Computed values

1. amorphous Ga-Zn-O with Ga:Zn = 2:1, Ga atom (with a share of the trapped electrons; neighbours O at 1.95, 1.97 and 2.03 Å; nearest metal Zn at 2.41 Å; 1.56 Å from the defect) at an O vacancy (charge 0; the missing O was bonded to 2 Ga and 1 Zn; nearest metals Zn at 1.3 Å, Ga at 1.6 Å, Ga at 2.8 Å, Ga at 3.2 Å and Ga at 3.5 Å): r2SCAN ΔSCF (remark: not checked against measurements; a learned potential made the glass; includes a lasting rearrangement of the glass) Ga 2p XPS binding energy shift vs. the mean over Ga atoms in the defect-free film -0.03 eV
2. amorphous HfO2 on amorphous InGaZnO4, Ga atom (bonded to 4 O at 1.82 to 1.88 Å; 2.7 Å from the defect's centre; 5.8 Å into the amorphous InGaZnO4 from the other interface) at an O vacancy (charge +2; 6.5 Å into the amorphous InGaZnO4 from the interface) in a stack: HSE06 ΔSCF (remark: atoms' shifts narrowly missed their lab check; one small model of the interface) gallium 2p binding energy minus its average over the interior of the amorphous InGaZnO4 lacking the defect 0.86 eV